DFT results

| compound | symmetry | case | theory | remark | surface energy γ [J/m^2] | measured |
|---|---|---|---|---|---|---|
| YNi2Ge2 | #139 | (100)-oriented surface, 6.1-Å-thick slab | MACE-MPA-0 (machine-learned potential) | - | 1.40 | - |
| fluorite CaF2 | - | (111)-oriented surface, 12.5-Å-thick slab | PBE | - | 0.37 | surface energy = 0.45 J/m² (single crystal, (111) face, low temperature, cleavage) |
| AlSnN2Br | #119 | (100)-oriented surface, 5.5-Å-thick slab | PET-OMAD-S (machine-learned potential) | - | 1.00 | - |
| LiGaGe | #186 | (11-20)-oriented surface, 8.4-Å-thick slab | SCAN | doubtful: it includes the strain energy of another functional's geometry | 0.77 | - |
| MgO | - | (110)-oriented surface, 22.5-Å-thick slab | PBE | - | 2.14 | MgO (Fm-3m): mean surface energy = 1.2 J/m² (approximate experimental value) |
| TiVSi4 | #13 | (010)-oriented surface, 16.9-Å-thick slab | rev-vdW-DF2 | doubtful: it includes the strain energy of another functional's geometry | 2.16 | - |
| VSi | #38 | (010)-oriented surface, 7.5-Å-thick slab | revPBE | doubtful: it includes the strain energy of another functional's geometry | 1.96 | - |
| Cu | - | (111)-oriented surface, 4.2-Å-thick slab | MACE-MPA-0 (machine-learned potential) | - | 1.24 | Cu (Fm-3m): mean surface energy = 1.65 J/m² (solid-vapor) |
| CoPtNi | #129 | (100)-oriented surface, 3.9-Å-thick slab | PET-OMat-S (machine-learned potential) | - | 2.19 | - |
| monoclinic Cu2SnS3 | - | (010)-oriented surface, 17.1-Å-thick slab | PBE | doubtful: it includes the strain energy of another functional's geometry | 0.42 | - |
| Si3C2Ge | #44 | (100)-oriented surface, 9.6-Å-thick slab | MACE-MPA-0 (machine-learned potential) | - | 1.29 | - |
| Pb5S2Se3 | C2/m | (110) surface, 8.2 Å film | LDA | doubtful: it includes the strain energy of another functional's geometry | 0.58 | - |
| Mg4CdSe5 | #160 | (11-20)-oriented surface, 8.5-Å-thick slab | LAK | doubtful: it includes the strain energy of another functional's geometry | 0.52 | - |
| CsCl-type NiAl | - | (110)-oriented surface, 12.3-Å-thick slab | SevenNet-l3i5 (machine-learned potential) | - | 1.50 | - |
| FeCo | P-6m2 | (11-20) surface, 6.1 Å film | EAM (force field) | - | 2.02 | - |
| KAlF4 | #119 | (100)-oriented surface, 7.3-Å-thick slab | r2SCAN+rVV10 | - | 0.28 | - |
| In | #166 | (11-20)-oriented surface, 9.0-Å-thick slab | WC | doubtful: it includes the strain energy of another functional's geometry | 0.45 | In (I4/mmm): mean surface energy = 0.674 J/m² (high temperature, near melting point) |
| MoAs2 | #139 | (100)-oriented surface, 6.7-Å-thick slab | MACE-MPA-0 (machine-learned potential) | - | 0.75 | - |
| RuTi | #221 | (110)-oriented surface, 8.6-Å-thick slab | PBEsol | doubtful: it includes the strain energy of another functional's geometry | 2.83 | - |
| WSn2 | #180 | (0001)-oriented surface, 12.5-Å-thick slab | PBEsol+SOC | doubtful: it includes the strain energy of another functional's geometry | 1.00 | - |
| HgSnNP | #156 | (11-20)-oriented surface, 7.9-Å-thick slab | PBE | - | 0.39 | - |
| VCoSi | #62 | (010)-oriented surface, 7.1-Å-thick slab | PET-OMat-S (machine-learned potential) | - | 2.84 | - |
| Ga3PBi2 | #44 | (100)-oriented surface, 4.2-Å-thick slab | PBEsol | - | 0.39 | - |
| hexagonal La2O2S | P-3m1 | (10-11) surface, 12.4 Å film | LDA | doubtful: it includes the strain energy of another functional's geometry | 0.76 | - |
| FeNi2 | #139 | (001)-oriented surface, 21.2-Å-thick slab | MEAM (force field) | - | 2.09 | - |
| In3Al2As2Sb3 | #44 | (100)-oriented surface, 6.7-Å-thick slab | PBE | - | 0.47 | - |
| PbBi | P4/mmm | (110) surface, 15.0 Å film | PW91 | doubtful: it includes the strain energy of another functional's geometry | 0.35 | - |
| Ti2MnCo | #123 | (110)-oriented surface, 6.2-Å-thick slab | PBE | doubtful: it includes the strain energy of another functional's geometry | 2.58 | - |
| Sc2In3AlN6 | #12 | (010)-oriented surface, 9.6-Å-thick slab | r2SCAN | - | 2.02 | - |
| CaCl2 | #225 | (110)-oriented surface, 7.0-Å-thick slab | MACE-MPA-0 (machine-learned potential) | - | 0.24 | - |
| HgMgSeTe | #160 | (11-20)-oriented surface, 13.5-Å-thick slab | PBE+D3(BJ) | doubtful: it includes the strain energy of another functional's geometry | 0.43 | - |
| IrCu5 | C2/m | (100) surface, 6.3 Å film | PBEsol | - | 1.81 | - |